{"formula": "reaction HI* → H* + I* on Ru(0001) precovered with 1.9 (MeCp) per nm²", "case": "A = 1.59 nm²", "xc": "harmonic transition-state theory on rev-vdW-DF2", "remark": "this method missed its lab check on clean surfaces' barriers", "decadic logarithm of the forward rate coefficient in s⁻¹ at 200 °C": 10.7, "decadic logarithm of the forward rate coefficient in s⁻¹ at 300 °C": 11.1, "decadic logarithm of the forward rate coefficient in s⁻¹ at 400 °C": 11.3, "lg(k_rev/s⁻¹) at 300 °C, site-normalised, unit coverages": -9.3}
{"formula": "CH3CH(CH3)OH* dissociation to CH3CH(CH3)O* and H* on the Rh(111) surface at a Cp precoverage of 1.9 nm⁻²", "case": "A = 1.57 nm²", "xc": "harmonic transition-state theory on RPBE//rev-vdW-DF2", "remark": "may be too fast, as any rise to the separated fragments isn't counted; the reactant is unbound in this method, so this means little", "decadic logarithm of the forward rate coefficient in s⁻¹ at 200 °C": 5.4, "decadic logarithm of the forward rate coefficient in s⁻¹ at 300 °C": 6.7, "decadic logarithm of the forward rate coefficient in s⁻¹ at 400 °C": 7.6}
{"formula": "dissociation of adsorbed Ir(CH2CHCH2)3 into adsorbed Ir(CH2CHCH2)2(CH2CCH2) and H on CH2CHCH2-precovered Ir(111) (3.1 CH2CHCH2 per nm²)", "case": "A = 1.61 nm²", "xc": "harmonic transition-state theory on optB88-vdW//rev-vdW-DF2", "remark": "the same calculation in rev-vdW-DF2 missed its lab check on clean surfaces' barriers; may be too fast, as any rise to the separated fragments isn't counted", "decadic logarithm of the forward rate coefficient in s⁻¹ at 200 °C": 7.2, "decadic logarithm of the forward rate coefficient in s⁻¹ at 300 °C": 8.3, "decadic logarithm of the forward rate coefficient in s⁻¹ at 400 °C": 9.2}
{"formula": "the reaction Mo((CH3)3CN)2Cl2* → Mo(CH3C(CH2)(CH3)N)((CH3)3CN)Cl2* + H* on Mo(110) precovered with 5.7 CH3 per nm²", "case": "1.75 nm² cell", "xc": "harmonic transition-state theory on RPBE//rev-vdW-DF2", "remark": "a ligand has nearly left the adsorbed molecule; may be too fast, as any rise to the separated fragments isn't counted; the reactant is unbound in this method, so this means little", "decadic logarithm of the forward rate coefficient in s⁻¹ at 200 °C": 1.7, "decadic logarithm of the forward rate coefficient in s⁻¹ at 300 °C": 3.6, "decadic logarithm of the forward rate coefficient in s⁻¹ at 400 °C": 5.0}